Formula & Symmetry & Case & Method & Remark & Result \\
\hline
bare InN(10-10) surface & - & reaction AlCl3(g) → AlCl2* + Cl* (dissociative adsorption; AlCl2 goes to the N atom and Cl to the In atom) at two top atoms that face each other across a trough (bare In and bare N), in-plane supercell area 1.61 nm² & transition-state theory on r2SCAN+rVV10 & this method missed its lab check on barriers & log10 of the rate constant of crossing the barrier in s⁻¹ (from the adsorbed state, 400 °C) 9.2; log10 of the rate constant of crossing the barrier in s⁻¹ (from the adsorbed state, 550 °C) 9.7; log10 of the rate constant of crossing the barrier in s⁻¹ (from the adsorbed state, 700 °C) 10.1 \\
zinc-blende GaAs & F-43m & interstitial Mg, charge +2 & HSE06 (partly with r2SCAN force constants) + T-matrix & not checked against measurements; the defect's scattering is probably a little low; a charged defect's resonance can depend on the cell's size & lowest resonant phonon-scattering frequency (sharp or broad, from the scattering phase shifts) 3.5 THz \\
polar orthorhombic (Pca21) Hf0.75Zr0.25O2 with Sc on 12.5% of the cation sites and compensating vacancies on 3.12% of the O sites & - & stress-free, one quasi-random Hf21Zr7Sc4O62 cell & DFT (PBEsol) & - & mean static permittivity (at fixed strain) 26.9; static permittivity along the long axis a (at fixed strain) 20.8; static permittivity along b (at fixed strain) 25.6; static permittivity along the polar axis c (at fixed strain) 34.3 \\
gaseous InCp & - & name: (cyclopentadienyl)indium & binary-encounter-Bethe (BEB) theory on G0W0 levels//ωB97X-D3(BJ) & not checked against measurements & electron energy at the peak of the ionization cross section 70 eV \\
subsurface interstitial F under the Mo(111) surface & - & the most weakly bound atom of an adsorbed layer of 9.7 F atoms/nm² (5 per cell), with the others left on the surface, most stable site 2.15 to 4.3 Å deep & r2SCAN+rVV10 on rescaled rev-vdW-DF2 geometries & the same calculation in rev-vdW-DF2 missed its lab check on pure metals; metastable, as a structure with another adatom moved lies lower & energy relative to F on the surface 5.02 eV \\
GaSb (F-43m) with Cd on 1.56% of the Ga sites (2.7×10²⁰ cm⁻³) & - & periodic array of neutral dopants, at the undoped r2SCAN+rVV10 lattice, no spin-orbit coupling & LAK on r2SCAN geometries & the same calculation in HSE06 missed its lab check & rise of the absorption edge (undoped host with as many holes in rigid bands) 0.319 eV; optical effective mass (undoped host with as many holes in rigid bands) 0.310 m_e; unscreened plasma energy (undoped host with as many holes in rigid bands) 1.10 eV \\
HfC & Fm-3m, cubic & vacancy-mediated migration of Re, on the Hf sublattice, in a pair with one Hf vacancy & optB86b-vdW on r2SCAN geometries & not checked against measurements; a lower path may be missing; activation energies built on it missed their lab check & migration barrier (in all three dimensions) 5.24 eV; top of the highest hop in which the guest moves (above the lowest guest-vacancy pair) 5.14 eV \\
amorphous oxide of Ga and Zn in the atomic ratio 2:1 & - & O atom (bonded to 2 Ga and 1 Zn; 3.20 Å from the defect) (the higher in shift of 2 such) at an O vacancy (charge +2; the missing O was bonded to 3 Ga; nearest metals Ga at 1.9 Å, Ga at 1.9 Å, Ga at 2.1 Å, Ga at 3.2 Å and Zn at 3.5 Å) & DFT (r2SCAN) & not checked against measurements; a learned potential made the glass; includes a lasting rearrangement of the glass; without the cell's charged background, about 0.2 eV higher per unit of positive charge; with the core hole its sign may differ & initial-state O 1s binding-energy shift (relative to its element's mean in the defect-free film) 0.51 eV; initial-state O 1s binding-energy shift (relative to the same atom without the defect) 0.40 eV \\